{"compound": "Cu2B2SSe3", "space_group": "C2, monoclinic", "method": "r2SCAN meta-GGA", "unit cell dimension a [angstrom]": 10.74, "length of lattice vector b [angstrom]": 5.264, "c lattice constant [angstrom]": 5.167}
{"compound": "PoGa2Se4", "space_group": "I4/m", "system": "(100) surface, 11.3 Å film", "method": "r2SCAN meta-GGA", "surface energy σ [J/m2]": 0.28}
{"compound": "MgCd2Zn2Se5", "space_group": "R3m, rhombohedral", "method": "r2SCAN+D3(BJ)-ATM", "cell volume per atom [A^3/atom]": 25.5}
{"compound": "MnRhTe", "space_group": "F-43m", "system": "(110) surface, 6.4 Å film", "method": "r2SCAN+SOC", "average DOS within approximately ±0.2 eV of the Fermi level [states/eV per atom]": 0.409, "maximum local spin moment [μB]": 4.086, "largest orbital moment magnitude on any atom [μB]": 0.036}
{"compound": "RbCO2", "space_group": "Pbam", "system": "(010) surface, 11.3 Å film", "method": "r2SCAN meta-GGA", "average nearest-neighbour interatomic distance [angstrom]": 1.656, "height difference between the highest and lowest nuclei in the film [angstrom]": 9.591, "minimum atomic pair distance r_min [angstrom]": 1.222}
{"compound": "Mg2BiN", "space_group": "R-3m, rhombohedral", "method": "r2SCAN meta-GGA", "formation enthalpy [eV/atom]": -0.65}
{"compound": "Sn3Si5", "space_group": "P-4m2, tetragonal", "system": "substitutional Ga impurity at the Sn site (site 2 of 2), on 1 of 12 sublattice sites", "method": "DFT (PBEsol)", "energy of substitution [eV]": -0.05}
{"compound": "Y3Te2S2", "space_group": "C2/m, monoclinic", "method": "OFR2", "calculated energy band gap [eV]": 0.00}
{"compound": "Zr4VCN4", "space_group": "I4mm, tetragonal", "method": "DFT (PBEsol)", "formation enthalpy [eV/atom]": -1.53}
{"compound": "Mo2CSi(11-20) surface", "space_group": "P-6m2, hexagonal", "system": "4.4 Å slab", "method": "HISS", "calculated energy band gap [eV]": 0.00}
{"compound": "V3PN", "space_group": "Cmcm", "system": "(110) surface, 11.7 Å film", "method": "r2SCAN meta-GGA", "average DOS within approximately ±0.2 eV of the Fermi level [states/eV per atom]": 0.771}
{"compound": "Ta3Nb2Se4", "space_group": "Cm", "method": "DFT (PBEsol)", "average DOS within approximately ±0.4 eV of the Fermi level [states/eV per atom]": 0.516, "ΔH_mix relative to Nb5Se4 (I4/m) and Ta5Se4 (I4/m) [meV atom⁻¹]": 12.14}
{"compound": "MgZn4", "space_group": "C2/m, monoclinic", "system": "substitutional Al impurity at the Zn site (site 1 of 2), on 1 of 24 sublattice sites", "method": "r2SCAN meta-GGA", "remark": "doubtful", "energy of substitution [eV]": 0.00}
{"compound": "Cu2HgGeSTe3", "space_group": "Cm, monoclinic", "method": "DFT (PBEsol)", "cell volume per atom [A^3/atom]": 25.7}
{"compound": "YScSb2", "system": "(001) film, about 8 Å thick ({110} on the underlying cubic axes), with As for the outermost Sb", "method": "DFT (PBEsol)", "electron affinity [eV]": 3.64}
{"compound": "Ta3Ru", "space_group": "Pm-3n", "system": "Mn substituting for Ru, 1 in 8", "method": "DFT (PBEsol)", "average DOS within approximately ±0.4 eV of the Fermi level [states/eV per atom]": 0.658}
{"compound": "HfPd5Al", "space_group": "P4/mmm, tetragonal", "system": "substitutional Cd impurity at the Pd site (12-fold site), on 1 of 20 sublattice sites", "method": "mBEEF", "remark": "doubtful: it includes the strain energy of another functional's geometry", "energy of substitution [eV]": 1.01}
{"compound": "Ca8As5S", "space_group": "I-4, tetragonal", "system": "substitutional Sb impurity at the As site (site 2 of 2), on 1 of 10 sublattice sites", "method": "PBEsol+D3(BJ)", "average DOS within approximately ±0.4 eV of the Fermi level [states/eV per atom]": 0.456}
{"compound": "Ti2N2O", "space_group": "Cmc21", "system": "(010) surface, 6.0 Å film", "method": "DFT-LDA", "electron affinity [eV]": 3.07}
{"compound": "TaNb2WCo12", "space_group": "P3m1, trigonal", "method": "HSE06 hybrid DFT", "average DOS within approximately ±0.4 eV of the Fermi level [states/eV per atom]": 0.436}
{"compound": "Mo3S2SeTe3", "space_group": "Cm", "system": "Fe substituting for Mo (next to 1 S, 2 Se and 3 Te), 1 in 15", "method": "HSEsol", "remark": "doubtful", "calculated widest band gap in the vicinity of the Fermi level [eV]": 0.490, "calculated gap between the highest occupied and lowest unoccupied levels [eV]": 0.490}
{"compound": "IrCoRhAl4", "space_group": "Amm2", "method": "r2SCAN meta-GGA", "D_calc [g/cm³]": 7.771, "average nearest-neighbour interatomic distance [angstrom]": 2.510, "unit cell dimension a [angstrom]": 4.146, "length of lattice vector b [angstrom]": 5.696, "c lattice constant [angstrom]": 8.360, "mean interatomic distance between rhodium and its 12 nearest neighbouring atoms [angstrom]": 2.655}
{"compound": "PdAu2Zn2", "space_group": "R-3m, rhombohedral", "system": "neutral Pd vacancy defect, 35-atom supercell", "method": "OFR2", "average DOS within approximately ±0.4 eV of the Fermi level [states/eV per atom]": 0.260}
{"compound": "ScZrZn2", "space_group": "P4/mmm", "system": "(110) surface, 9.2 Å film", "method": "BLYP", "surface energy σ [J/m2]": 1.22}